Computed values

With DFT-r2SCAN, we obtain for Zr2TiB6 [Pbam] a ρ_calc of 5.48 g/cm3, a decomposition energy ΔEd (compound minus competing phases) of 168 meV/atom, an energy of cohesion of 6.83 eV per atom and a total DOS at the Fermi energy of 0.15 per eV per atom.

With r2SCAN+U, we obtain for FeAu2RhO4 [P2/m] a ρ_calc of 10.19 g/cm3 and a decomposition energy ΔEd (compound minus competing phases) of 36 meV/atom.